First-principles data

Q: What does optPBE-vdW give for a two-dimensional structure of PdV<sub>2</sub>S<sub>2</sub>Se<sub>4</sub> (space group C2/m, monoclinic) (2 layers)?
A: The work function is 5.51 eV.

Q: What does SevenNet-0 (machine-learned potential) give for the (001) face of Sc<sub>3</sub>SeS<sub>2</sub> (space group Immm, orthorhombic) (16.7 Å film)?
A: The surface energy is 0.96 J/m².

Task: estimate the PET-MAD-S 1.6 (machine-learned potential) result for Ge incorporated on the In sublattice in ordered In<sub>0.5</sub>Al<sub>0.5</sub>Bi (space group I-42d, tetragonal) (1 in 8).
Answer: substitution energy 0.83 eV

Task: estimate the HSE06 result for the (11-20) face of ordered Cd<sub>0.2</sub>Hg<sub>0.6</sub>Zn<sub>0.2</sub>Te (space group R3m, rhombohedral) (4.5 Å film).
Answer: electron affinity 3.34 eV

Task: estimate the PBEsol+D3(BJ) result for the (100) surface of U2W (space group I4/mmm) (5.1 Å film).
Answer: density of states within about 0.2 eV of the Fermi level 2.991 states/eV per atom

Task: estimate the r²SCAN+rVV10 result for neutral I on the Pb site (site 2 of 3) in Pb<sub>3</sub>TeO<sub>4</sub>I<sub>2</sub> (space group C2, monoclinic) (30-atom cell).
Answer: calculated widest gap near the Fermi level 1.467 eV and calculated gap between filled and empty levels 0.211 eV

Q: What does r²SCAN+rVV10 give for a neutral V vacancy (site 1 of 2) in V2WMoTe8 (space group P3m1) (48-atom cell) (remark: doubtful: the moment doesn't fit the electron count, so bands are partly filled on this k-mesh)?
A: The net spin moment of the cell is 5.256 μB and the largest spin moment on one atom is 1.248 μB.

Task: estimate the HSE06 result for the (10-10) face of MgYSc<sub>2</sub>Zn<sub>4</sub> (space group R-3m, rhombohedral) (5.4 Å film).
Answer: density of states within about 0.2 eV of the Fermi level 0.578 states/eV per atom

Task: estimate the GGA-PBEsol result for a neutral Zr vacancy in HfZrCS (space group R3m, rhombohedral) (28-atom cell, from the pure elements).
Answer: defect formation energy 5.17 eV

Q: What does r²SCAN give for Co<sub>3</sub>PdNi<sub>4</sub> (space group Pm, monoclinic)?
A: The density of states within about 0.4 eV of the Fermi level is 0.972 states/eV per atom, the spin polarisation near the Fermi level is -71.07 % and the largest spin moment on one atom is 2.011 μB.

Q: What does optB88-vdW give for the (100) face of BaIr<sub>2</sub>Sn<sub>2</sub> (space group I4/mmm, tetragonal) (6.7 Å film) (remark: doubtful: it includes the strain energy of another functional's geometry)?
A: The surface energy is 1.27 J/m².

Task: estimate the GGA-PBEsol result for Li4ZnN2 (space group C2/m).
Answer: onset of strong absorption (10 per μm) 2.421 eV, reflectance at 589 nm 25.00 %, refractive index at 589 nm 2.999, extinction coefficient at 589 nm 0.030, refractive index at 193 nm 1.341 and extinction coefficient at 193 nm 1.103